{"compound": "I4/mcm V5Si3(100) on I-42m Ag2BaGeS4(001)", "method": "r2SCAN+rVV10 with HSE06 band edges", "remark": "this method failed a lab check: a barrier's change between two metals on one substrate", "Schottky barrier Φ_n [eV]": 0.823, "Schottky barrier Φ_p [eV]": 0.804}
{"compound": "Pd3Sn (100) on top of YCuS2 (100)", "method": "r2SCAN+rVV10", "d_min (film–substrate) [Å]": 2.33, "interface dipole (ID) [eV]": 0.400}
{"compound": "P4/nmm LaSF(001) on Pn-3m Cu2O(110)", "method": "r2SCAN+rVV10", "d_min (film–substrate) [Å]": 2.13, "interface dipole (ID) [eV]": 0.00138}
{"compound": "Pd (110) on top of SiC (110) (F-43m), lattice match 2", "method": "r2SCAN+rVV10", "remark": "this method failed a lab check: work of separation", "W_sep [J m⁻²]": 3.41}
{"compound": "Fm-3m ScSb(100) on I4/mmm Sr2TiO4(001)", "method": "r2SCAN+rVV10 with HSE06 band edges", "remark": "this method failed a lab check: a barrier's change between two metals on one substrate", "Schottky barrier Φ_n [eV]": 0.720, "Schottky barrier Φ_p [eV]": 2.81}
{"compound": "hexagonal Sr-Au compound SrAu2", "space_group": "P6/mmm", "method": "DFT (r2SCAN)", "shear elastic modulus [GPa]": 18, "E [GPa]": 49}
{"compound": "MoSSe/WSi2N4 heterobilayer", "method": "r2SCAN+rVV10", "areal binding energy [meV/Å²]": 19.2, "interfacial distance [Å]": 3.40, "interfacial dipole shift [eV]": 0.146}
{"compound": "Mg2GeO4 (110) on top of Ba4Ta2O9 (10-10), lattice match 2", "method": "r2SCAN+rVV10", "W_sep [J m⁻²]": 1.06, "d_min (film–substrate) [Å]": 1.87, "interface dipole (ID) [eV]": 0.800}
{"compound": "LaPt2 (100) on top of Cu (100), lattice match 2", "method": "r2SCAN+rVV10", "W_sep [J m⁻²]": 2.73, "d_min (film–substrate) [Å]": 2.48, "Φ(LaPt2) − Φ(Cu) [eV]": -0.639}
{"compound": "FeNi (100) on top of RbCaF3 (110)", "method": "r2SCAN+rVV10", "d_min (film–substrate) [Å]": 1.94, "interface dipole (ID) [eV]": 1.05}
{"compound": "film of Cu3Au (111) on PbF2 (111) (fluorite structure)", "method": "r2SCAN+rVV10", "film–substrate separation [Å]": 1.80}
{"compound": "1L PtTe2 contacted by Pb (111)", "method": "r2SCAN+rVV10", "work per unit area to rigidly separate the interface [J m⁻²]": 0.513, "vertical separation d_z at the interface [Å]": 3.20, "work function Φ of the contact [eV]": 3.90, "ΔE_vac on adding the sheet [eV]": 0.589}
{"compound": "1L WSe2 contacted by Au (111)", "method": "r2SCAN+rVV10", "work per unit area to rigidly separate the interface [J m⁻²]": 0.616, "vertical separation d_z at the interface [Å]": 2.95, "work function Φ of the contact [eV]": 5.27, "ΔE_vac on adding the sheet [eV]": -0.847}
{"compound": "hexagonal tantalum gallium carbide (Ta4GaC3)", "space_group": "P63/mmc", "method": "DFT (r2SCAN)", "net magnetization [μB/atom]": 0.00}
{"compound": "I4/mmm HfH2(112) on P41212 SiO2(001)", "method": "r2SCAN+rVV10", "d_min (film–substrate) [Å]": 1.96, "interface dipole (ID) [eV]": -4.57}
{"compound": "Bi (01-12) on top of MgB4 (100)", "method": "r2SCAN+rVV10", "remark": "this method failed a lab check: work of separation", "W_sep [J m⁻²]": 0.625}
{"compound": "film of Pd (111) on ZrO2 (001) (tetragonal zirconia structure)", "method": "r2SCAN+rVV10", "remark": "this method failed a lab check: a work of adhesion's change between two substrates", "W_sep [J m⁻²]": 1.22, "work of adhesion (capped at twice the metal surface energy) [J m⁻²]": 1.22, "equilibrium contact angle [degrees]": 111}
{"compound": "SrSnO3 (001) grown on GaAs (110)", "method": "r2SCAN+rVV10 with HSE06 band edges", "valence-band offset (SrSnO3 minus GaAs) [eV]": -3.58, "conduction-band offset (SrSnO3 minus GaAs) [eV]": -1.31}
{"compound": "TeO2 (101) on top of RbNdSe2 (10-14)", "method": "r2SCAN+rVV10", "W_sep [J m⁻²]": 0.630, "d_min (film–substrate) [Å]": 2.43, "interface dipole (ID) [eV]": 0.341}
{"compound": "Pm-3m TiRe(100) on I-4 ZnIn2Te4(001), fit 2", "method": "r2SCAN+rVV10", "remark": "this method failed a lab check: work of separation", "W_sep [J m⁻²]": 2.77}
{"compound": "trigonal barium magnesium oxide (BaMg2O3)", "space_group": "P-3m1", "method": "DD-r2SCANH with spin-orbit coupling", "calculated energy band gap [eV]": 3.81}
{"compound": "HfSiO4 (110) on top of MnF2 (101)", "method": "r2SCAN+rVV10", "W_sep [J m⁻²]": 1.24, "d_min (film–substrate) [Å]": 1.97, "interface dipole (ID) [eV]": 1.67}
{"compound": "P21/m In6S7(001) on Pnma InSbS3(001)", "method": "r2SCAN+rVV10", "W_sep [J m⁻²]": 0.486, "d_min (film–substrate) [Å]": 2.93, "interface dipole (ID) [eV]": 0.756}
{"compound": "As2Te3 (100) on top of orthorhombic BaTiO3 (100)", "method": "r2SCAN+rVV10", "W_sep [J m⁻²]": 0.309, "d_min (film–substrate) [Å]": 2.86, "interface dipole (ID) [eV]": -0.542}
{"compound": "Cu2SnS3 (010) covered by Ru4Si3 (001)", "method": "r2SCAN+rVV10 with HSE06 band edges", "remark": "this method failed a lab check: a barrier's change between two metals on one substrate", "Schottky barrier Φ_n [eV]": -0.0502, "Schottky barrier Φ_p [eV]": 0.653}
{"compound": "In0.625Al0.375P/In0.375Ga0.625As0.9375P0.0625 interface, pseudomorphic on In0.375Ga0.625As(001)", "method": "HSE06+SOC", "conduction-band offset (In0.375Ga0.625As0.9375P0.0625 minus In0.625Al0.375P) [eV]": -0.728, "valence-band offset (In0.625Al0.375P minus In0.375Ga0.625As0.9375P0.0625) [eV]": -0.567, "calculated energy gap of In0.625Al0.375P [eV]": 2.08, "calculated energy gap of In0.375Ga0.625As0.9375P0.0625 [eV]": 0.790}
{"compound": "NiSb (10-10) on top of TiSi (210)", "method": "r2SCAN+rVV10", "W_sep [J m⁻²]": 1.51, "d_min (film–substrate) [Å]": 2.28, "Φ(NiSb) − Φ(TiSi) [eV]": 0.229}
{"compound": "I-4 BAsO4(100) on I4/mmm Ca4P2O(001)", "method": "r2SCAN+rVV10", "W_sep [J m⁻²]": 0.411, "d_min (film–substrate) [Å]": 2.39, "interface dipole (ID) [eV]": 1.17}
{"compound": "Co2B (211) on top of Cu (110), lattice match 3", "method": "r2SCAN+rVV10", "W_sep [J m⁻²]": 3.44, "d_min (film–substrate) [Å]": 2.05, "Φ(Co2B) − Φ(Cu) [eV]": 0.380}
{"compound": "ScPd3 (111) on top of AlF3 (0001), lattice match 2", "method": "r2SCAN+rVV10", "d_min (film–substrate) [Å]": 1.94, "interface dipole (ID) [eV]": -1.85}
{"compound": "film of Os (0001) on N-terminated TaN (0001) (tungsten carbide structure)", "method": "r2SCAN+rVV10", "W_sep [J m⁻²]": 3.87, "work of adhesion (capped at twice the metal surface energy) [J m⁻²]": 3.87, "equilibrium contact angle [degrees]": 86.4, "film–substrate separation [Å]": 1.59}
{"compound": "Mo3Ga (100) on top of CaGe2O5 (100)", "method": "r2SCAN+rVV10", "remark": "this method failed a lab check: work of separation", "W_sep [J m⁻²]": 2.32}